Formula & Space group & Case & Theory & Result \\
\hline
Rh2P & Fm-3m & wavelength: 248, thickness: 10 & r2SCAN & colour coordinate b* -6; C* value in CIELAB colour space 7; solar absorptance of a flat surface 40 %; luminous transmittance in daylight (10 nm film) 28 %; hyperbolic window width ΔE 0.00 eV; variation of reflectance R with polarisation at 248 nm 0 points \\
Tm4S3 & Pm-3m, #221 & - & anisotropic Eliashberg theory in r²SCAN & anisotropic Eliashberg Tc (r2SCAN) 1.3 K \\
KTlRe2O8 & P1, #1 & (1-20) surface & r2SCAN & γ_surf 0.16 J/m² \\
BaMgGe & P4/nmm, #129 & - & Meep, on r²SCAN & wire-grid polarizer extinction ratio at 193 nm 6.8 dB; 193 nm transmittance as a wire-grid polarizer 25 % \\
NaLaSn3Te5 & R3m & - & HSE06+D3 & volume 31.4 Å³/atom \\
lutetium disilicate & P41212, #92 & - & r2SCAN & bulk modulus B 171 GPa \\
lanthanum orthoborate & Cc, #9 & - & r2SCAN & bulk modulus B 79 GPa \\
LiAlP2S6 & P-31c, #163 & gap: G0W0 & r²SCAN with the gap of G0W0 from r²SCAN, with independent particles & largest principal value of the long-wavelength refractive index n∞ 2.46; single-oscillator energy E0 7.3 eV \\
Sc3H2S2 & R-3m & spin-orbit: if heavy & r2SCAN & logarithmically averaged phonon energy ħω_log 24.5 meV; London magnetic penetration depth of the defect-free crystal (r2SCAN plus any SOC correction) 54 nm; intrinsic coherence length ξ0 (r²SCAN, SOC-corrected where applicable) 714 nm; r2SCAN λ⟨ω²⟩ with spin-orbit correction where applied 623 meV² \\
LiPdGa & P-3m1, #164 & - & phonons alone in PBEsol, at 300 K & 300 K mean free path of conduction electrons 12.0 nm \\
cristobalite-type boron arsenate & - & temperature: 300 & r2SCAN & c-axis κ_lat at 300 K from first-principles Boltzmann transport (r²SCAN) 37.51 W/m-K \\
MnNi4Al2Si & R-3m, #166 & - & r²SCAN, with independent particles & k_film(193 nm) 2.03; film refractive index at 193 nm 2.11; film thickness required to reach an optical density of 3 at 193 nm 52 nm \\